First-principles data

Cl diffusion along the Σ17 (530)[001] symmetric tilt grain boundary in bcc Mo was studied in PBEsol (remark: the same calculation in r2SCAN missed its lab check), where its energy barrier for migration along [001] of the pair formed by Cl on a Mo site and a Mo vacancy equals 1.76 eV, its energy barrier for migration along [3-50] of the pair formed by Cl on a Mo site and a Mo vacancy equals 1.84 eV, its migration energy of the Cl interstitial or interstitialcy along [001] equals 1.35 eV and its migration energy of the Cl interstitial or interstitialcy along [3-50] equals 2.35 eV.